| compound | system | method | remark | core-level O 1s binding-energy shift (relative to its element's mean in the defect-free film, mean over the 4 sites where it's bonded to 1 In, 1 Ga and 2 Zn) [eV] | core-level Zn 2p binding-energy shift (relative to its element's mean in the defect-free film, mean over 14 sites) [eV] | core-level Zn 2p binding-energy shift (relative to its element's mean in the defect-free film, lowest of 14 sites) [eV] | core-level Zn 2p binding-energy shift (relative to its element's mean in the defect-free film, highest of 14 sites) [eV] | scatter (1σ) of the core-level Zn 2p binding-energy shift (over 14 sites) [eV] | core-level Zn 2p binding-energy shift (relative to its element's mean in the defect-free film, mean over the 10 sites where it's bonded to 4 O) [eV] |
|---|---|---|---|---|---|---|---|---|---|
| a-InGaZnO4 model prepared by cooling at 3 K/ps | random atom, free of defects | HSE06 ΔSCF on r2SCAN geometries | not checked against measurements; a learned potential made the glass | 0.30 | 0.02 | -0.60 | 0.39 | 0.32 | 0.10 |